DFT results

In the lab, InBi (P4/nmm) shows a thermal conductivity of 0.011 W/(cm K), or 1.1 W/(m K). Within PBEsol, InBi in F-43m is found to have a mean lattice thermal conductivity at 300 K of 5.803 W/(m K) and a mean lattice thermal conductivity at 300 K with a single isotope of each element of 5.805 W/(m K). Within PET-MAD-S 1.6 (machine-learned potential), cubic ordered ZnTe0.25Se0.75 in P-43m, cubic is found to have a mean lattice thermal conductivity at 300 K of 14.98 W/(m K) and a mean lattice thermal conductivity at 300 K with a single isotope of each element of 15.71 W/(m K). ScCuO2 in C2/m was studied in PET-MAD-S 1.6 (machine-learned potential), where its mean lattice thermal conductivity at 300 K equals 30.01 W/(m K) and its mean lattice thermal conductivity at 300 K with a single isotope of each element equals 30.65 W/(m K). Within PET-MAD-S 1.6 (machine-learned potential), tetragonal B2PAs in P-4m2, tetragonal (+1.5% shear strain between [100] and [001]) is found to have a mean lattice thermal conductivity at 300 K of 366.8 W/(m K), a lattice thermal conductivity across the c axis at 300 K of 391.9 W/(m K), a lattice thermal conductivity along the c axis at 300 K of 316.5 W/(m K) and a mean lattice thermal conductivity at 300 K with a single isotope of each element of 386.8 W/(m K).